Formula & Case & Theory & Remark & Magnesium-25 quadrupole coupling constant eQV_zz/h [MHz] & Atomic spin population (Voronoi partitioning) [electrons] \\
\hline
magnesia & N incorporated on the O sublattice next to B incorporated on the Mg sublattice, charge +1, spin 1/2, about Cs symmetry, nucleus: Mg with 5 O at 2.04 to 2.13 Å and 1 N at 2.25 Å, 2.25 Å from the atom with the most spin, mean of 2 alike & DD-PBE0 on HSE06 geometries & this charge is never the stable one & 4.51 & 0.009 \\